Simulation summary

| Crystal | Symmetry | System | Method | Remark | Result |
|---|---|---|---|---|---|
| α-cristobalite SiO2(101) with 4.9 single silanols per nm² | - | C atom (in C6H15HfN2; bonded to 2 H, N and C) of the adsorbed product of the step O-Hf(NEtMe)3* → O-Hf(NEtMe)(NMeCHMe)* + HNEtMe (earlier: Hf(NEtMe)4 binds at O-H and loses NEtMe as HNEtMe), coverage 0.61 per nm² | PBEsol ΔSCF on r²SCAN+rVV10 geometries | its lab check passed, but had no case like this; the product may have lower forms | C 1s BE (vs. E_vac of the adsorbate-free surface, one-point calibration to experiment) 290.80 eV |
| 5-layer stack of MoS2 in AbA CaC AbA BcB CaC stacking | - | sites lettered from the bottom, anions in capitals | r²SCAN+rVV10 | - | lattice constant (fixed at the monolayer value) 3.171 Å; electrostatic potential jump from the vacuum below to the vacuum above -112.8 mV; out-of-plane dipole moment per unit area P_2D (positive upward) -0.999 pC/m |
| diffusion of hydrogen along the Σ3 (111)[1-10] symmetrical tilt grain boundary in face-centered cubic rhodium | - | - | DFT (r2SCAN) | this method missed its lab check | interstitial H migration energy along [1-10] 0.36 eV; interstitial H migration energy along [11-2] 0.36 eV |
| isolated neutral H–N diatomic system | - | lowest electronic state found, head-on collision, by centre-of-mass energy | scalar-relativistic PBE0 | not checked against measurements | closest-approach distance at 1 eV 0.706 Å; closest-approach distance at 3 eV 0.664 Å; closest-approach distance at 10 eV 0.573 Å; closest-approach distance at 30 eV 0.4489 Å; closest-approach distance at 100 eV 0.293 Å; closest-approach distance at 300 eV 0.1625 Å |
| CH3CH2OH adsorbed on Mo(110) precovered with 5.3 Br per nm² | - | 1.12 nm² cell | RPBE//rev-vdW-DF2 | the same calculation in rev-vdW-DF2 missed its lab check on clean surfaces; the layer rearranges into a higher form than its reference, and a lower one may exist | E_ad (negative = bound) 0.03 eV; weakening of adsorption relative to the clean surface (positive if weaker) 0.17 eV |
| isolated slab with 3 metal-atom layers built from bulk ferroelectric Pca21 ZrO2 in the (110) orientation | - | polar axis c, bare | r²SCAN+rVV10 | not checked against measurements; the film left that phase as it relaxed, and what it became depends on the search | excess normal force per unit width per face along the 5.08 Å cell edge (positive in tension) -0.79 N/m; excess in-plane normal force per unit width per face perpendicular to the 5.08 Å cell edge (positive in tension) 3.03 N/m; absolute in-plane excess shear stress per surface parallel to the 5.08 Å cell edge 0.06 N/m |
| reduced-density amorphous InGaZnO4 (ρ = 5.53 g cm⁻³) | - | Ga atom (bonded to 4 O at 1.83 to 1.91 Å), defect-free, quenched sample 5 | LAK on r²SCAN geometries | such values missed their lab check; a learned potential made the glass | C_Q (e²qQ/h) of ⁷¹Ga 21.6 MHz |
| a-Al2O3 slab with 7.2 surface OH per nm² | - | reaction O-H* + SiMe2(nOct)(NMe2) → O-SiMe2(nOct)* + HNMe2 (SiMe2(nOct)(NMe2) = (dimethylamino)dimethyl(octyl)silane), 2.22 nm² cell, gas at 10 Pa | transition-state theory on ωB97M-V//r²SCAN+rVV10 | r2SCAN+rVV10 missed its lab check on sticking probabilities; a lower path may exist; crowded by its periodic images; one patch of a glass that a learned potential made; the slab has a lower form | log10(r_net / s⁻¹) per site at 150 °C, competing reactions neglected -2.9; log10(r_net / s⁻¹) per site at 250 °C, competing reactions neglected -1.0; log10(r_net / s⁻¹) per site at 350 °C, competing reactions neglected -1.7; log10(r_net / s⁻¹) per site at 450 °C, competing reactions neglected -2.2 |
| Al- and W-codoped o-Hf0.5Zr0.5O2 (Pca2₁), Al at 6.25% and W at 3.12% of the cation sublattice | - | stress-free, one quasi-random Zr15Hf14Al2WO64 cell | r²SCAN+rVV10 | not checked against measurements | cell parameter a 5.258 Å; lattice constant b 5.004 Å; c-axis lattice constant 5.043 Å |
| gaseous IrF3Cl⁻ | - | triplet, anion of: chlorotrifluoroiridium | ωB97M-V//ωB97X-D3(BJ) | the singlet is spin-contaminated, so the true gap is probably about twice this | singlet–triplet splitting ΔE_ST (singlet minus triplet, no ZPE) 0.37 eV |
| clean Ru(0001) | - | C atom (in C4H10NSi; bonded to 2 H, N and C; one of 2 alike) of reacted SiH3(NEt2) (split into C4H10NSi (on Ru) and 3 × H (on Ru)), coverage 0.99 per nm² | r²SCAN ΔSCF on r²SCAN+rVV10 geometries | not checked against measurements; other products may be lower | core-level C 1s binding-energy shift (relative to C bonded to 2 H, N and C in gaseous SiH3(NEt2), after adding the adsorbate-free surface's work function) -0.97 eV; initial-state part of the C 1s shift (relative to C bonded to 2 H, N and C in gaseous SiH3(NEt2), after adding the adsorbate-free surface's work function) 1.42 eV; final-state (screening) part of the C 1s shift (relative to C bonded to 2 H, N and C in gaseous SiH3(NEt2), after adding the adsorbate-free surface's work function) -2.39 eV |
| amorphous In-Ga-Zn oxide (In:Ga:Zn = 2:1:1) | - | In atom (neighbours O at 2.09, 2.12, 2.19, 2.24 and 2.33 Å; H at 2.07 Å; nearest metal Zn at 3.05 Å; 2.07 Å from the defect) at interstitial H (charge 0; as H on metal; nearest metals Zn at 1.7 Å, In at 2.1 Å, Zn at 2.6 Å, In at 2.8 Å and In at 3.0 Å) | DFT (r2SCAN) | a learned potential made the glass; the structure isn't a minimum in HSE06; this method's Ga and In couplings were 30 to 70% too small in two measured radicals; the isotropic part lacks core polarization; this form is never the stable one in HSE06 | ¹¹⁵In isotropic hyperfine coupling constant -121 MHz; principal ¹¹⁵In hyperfine coupling constant of least magnitude -102 MHz; intermediate-magnitude principal value of the ¹¹⁵In hyperfine tensor -128 MHz; largest-magnitude eigenvalue of the In-115 hyperfine matrix -131 MHz |
| Rh interstitial in hydrogenated amorphous silicon carbonitride (a-SiCN:H, 39 at.% H) | - | charge +2, mean over cells' lowest sites | DFT (r2SCAN) | the glass is a bond-switching model | Rh Bader charge 0.35 e; total spin moment of the cell 1 μB |
| gas-phase reaction AlHF2 → AlF + HF | - | - | transition-state theory on ωB97M(2)//PBE0-D3(BJ) with Lindemann falloff | the same calculation in ωB97M-V missed its lab check on main-group rates | common logarithm of the gas-phase rate coefficient in s⁻¹ at 300 °C, N2 pressure 100 Pa -16.3 |
| gallium nitride | - | Ca_Ga center, charge -1, atom: N with 3 Ga at 1.88 to 1.89 Å and 1 Ca at 2.22 Å, 2.2 Å from the defect | HSE06 ΔSCF on r²SCAN geometries | such values missed their lab check | N 1s core-level binding energy shift from the defect-free crystal -1.32 eV |
| bcc Mo(110) / D019 Al3Y(0001) junction | - | listed from the bottom up, matched at 20:4 surface cells, strained by up to 2.4%, each crystal's close-packed rows turned from the last one's by 24° | PBEsol + Landauer transport | the same calculation in r2SCAN missed its lab check on sharp joins of pure metals; an idealized interface | area-specific resistance 1.91 fΩ m²; average reflection probability R for electrons incident from the lower Mo side 74.7 %; mean R for electrons entering the interface from the upper Al3Y 43.8 %; conductance per area from the Landauer formula 0.3095 ×10¹⁵ S/m² |
| cubic gallium antimonide | F-43m | extrinsic Frank partial, Burgers vector 1/3⟨111⟩, line along ⟨110⟩, fault plane (111), lowest core structure found, dipole array with cores 22 Å apart | HSE06 on r²SCAN geometries | not checked against measurements; the cell has little or no gap, so it may not be converged | average line energy of the Ga- and Sb-terminated dislocation cores, sum of core, elastic strain and fault terms 0.856 eV/Å |
| In-Ga-Zn oxide (amorphous, 1:3:2 metal atomic ratio) | - | O atom (neighbours Ga at 1.80 Å (which has 4 O), Ga at 1.83 Å (4 O), Ga at 2.34 Å (5 O); 2.99 Å from the defect) at an O vacancy (charge +2; the missing O was bonded to 1 Ga and 2 Zn; nearest metals Zn at 2.4 Å, Zn at 2.6 Å, Ga at 2.8 Å, Ga at 3.4 Å and Ga at 3.4 Å), 1 eV broadening, energy scale calibrated to ZnO's measured peak | LAK with a full core hole on r²SCAN geometries | not checked against measurements; a learned potential made the glass | absolute height of the 1st of 5 peaks in the oxygen K-edge absorption spectrum 0.86 Mb; oxygen K-edge photoabsorption cross section at peak 2 of 5 0.81 Mb; O K-edge XANES intensity at the top of peak 3 of 5 (as a cross section) 0.69 Mb; oxygen K-edge X-ray absorption cross section at peak 4 of 5 0.41 Mb; oxygen K-edge X-ray absorption cross section at peak 5 of 5 0.44 Mb |
| gaseous SeI2 | - | name: selenium diiodide | ωB97M-V without VV10//ωB97X-D3(BJ) | not checked against measurements | α_iso (static, electronic) 15.0 Å³ |
| Si0.5Ge0.5(100)-(2×1) with its dimer atoms each bearing one Cl | - | etch step (*Si)GeCl3 → *SiCl + GeCl2(g) (GeCl2 leaving; once the site has reacted with 2 Cl2), at a site where one Ge atom starts bonded to Cl at 2.17, Cl at 2.17, Cl at 2.17, Si at 2.52 Å, 1.22 nm² cell | transition-state theory on HSE06-D3(BJ)//r²SCAN+rVV10 with a ωB97M-V cluster correction | r2SCAN+rVV10 missed its lab check on barriers; includes the strain of a crowded layer; one random arrangement of the alloy | log10 of the kinetic constant in s⁻¹ for going from an intermediate over the transition state at 25 °C 10.4; log10 of the kinetic constant in s⁻¹ for going from an intermediate over the transition state at 250 °C 11.5; log10 of the kinetic constant in s⁻¹ for going from an intermediate over the transition state at 600 °C 12.1 |
| the gas-phase reaction SiH2Br2 → SiBr2 + H2 | - | - | transition-state theory on PBE0-D3(BJ) with Lindemann falloff | the same calculation in ωB97M-V missed its lab check on main-group rates | common logarithm of the gas-phase rate coefficient in s⁻¹ at 300 °C, N2 pressure 100 Pa -12.0 |
| ZrO2 (polar orthorhombic Pca2₁) doped with Gd on 12.5% of the cation sublattice and charge-balanced by vacancies on 3.12% of O sites | - | (111) film at 0% biaxial strain, one quasi-random Zr28Gd4O62 cell, single domain, axis 1 the long one and 3 along the polarization as counted from fluorite | DFT (LDA) | not checked against measurements; a more distorted form of the stress-free polar phase is lower; functionals disagree widely | piezoelectric tensor component e33 -0.55 C m⁻² |
| the gas-phase dissociative electron attachment e⁻ + Hdmamp → (CH3)2NCHC(CH3)2OH + H⁻ | - | parent molecule: 1-dimethylamino-2-methyl-2-propanol | ωB97M-V//ωB97X-D3(BJ) | not checked against measurements | thermodynamic threshold (T = 0 K) 3.13 eV |
| monoclinic hafnium oxide | P21/c | C_O–Si_Hf center, charge +1, spin 1/2, on the O site with 4 Hf at a mean 2.20 Å, about C1 symmetry, nucleus: O with 1 C at 1.44 Å and 3 Hf at 2.12 to 2.37 Å, 1.44 Å from the atom with the most spin | hybrid DFT (HSE06) | this charge is never the stable one | smallest-magnitude principal value of the ¹⁷O hyperfine tensor 4.38 MHz; ¹⁷O principal hyperfine coupling constant (middle by magnitude) 6.76 MHz; ¹⁷O A-tensor eigenvalue of largest magnitude -51.5 MHz; core-polarisation term of the isotropic ¹⁷O HFCC 14.5 MHz |